Simulation summary

InB2P2As in P3m1, #156 by HSE06 → density of states within about 0.4 eV of the Fermi level 0.062 states/eV per atom
RuNi2Cu in P-6m2, #187, V_Ru^{×} center, supercell of 36 atoms by r²SCAN+rVV10 → density of states within about 0.4 eV of the Fermi level 1.164 states/eV per atom